Simulation summary

LAK on r2SCAN geometries predicts that an O atom (bonded to 2 In and 1 Ga; to 1 In, 1 Ga and 1 Zn without the defect; 3.06 Å from the defect) at an O vacancy holding two H (charge +2; as one H on metal and a hydroxyl; the missing O was bonded to 2 In and 1 Zn; nearest metals In at 2.1 Å, Zn at 2.1 Å, In at 2.2 Å, Ga at 2.9 Å and Zn at 3.4 Å) in InGaZnO4 (amorphous, quench rate = 3 K/ps) (remark: such values missed their lab check; a learned potential made the glass) has a C_Q(¹⁷O) of 5.11 MHz.